{"compound": "reaction Rh(EtCp)(chd)* → Rh(cyclo[CH2CHCHCHCHCH])(EtCp)* + H* on Rh(111) precovered with 7.6 CO per nm²", "system": "1.57 nm² cell, chd: 1,3-cyclohexadiene", "method": "rev-vdW-DF2", "C-H distance in the transition state (breaking bond) [Å]": 1.57, "magnitude of the transition state's imaginary frequency (rigid slab) [cm-1]": 481, "net Bader charge on the adsorbate in the transition state [e]": 0.84, "zero-point correction to the forward barrier [eV]": -0.09}
{"compound": "reaction MoH2(EtCp)2* + O* → MoH2(cyclo[C(CHCH3)CHCHCHCH])(EtCp)* + OH* on Mo(110) precovered with 9.1 O per nm²", "system": "slab area 1.75 × 10⁻¹⁴ cm² per cell", "method": "rev-vdW-DF2", "C-H distance in the transition state (breaking bond) [Å]": 1.53, "H-O distance in the transition state (forming bond) [Å]": 1.19, "magnitude of the transition state's imaginary frequency (rigid slab) [cm-1]": 1250, "net Bader charge on the adsorbate in the transition state [e]": -1.66, "zero-point correction to the forward barrier [eV]": -0.06}
{"compound": "the reaction cyclo[CH2CH2CH2CH2CH2CH2CH2CH]* → cyclo[CH2CH2CH2CH2CH2CH2CHCH]* + H* on Ir(100)", "method": "rev-vdW-DF2", "C-H distance in the transition state (breaking bond) [Å]": 1.45, "magnitude of the transition state's imaginary frequency (rigid slab) [cm-1]": 764, "net Bader charge on the adsorbate in the transition state [e]": 0.06, "zero-point correction to the forward barrier [eV]": -0.12}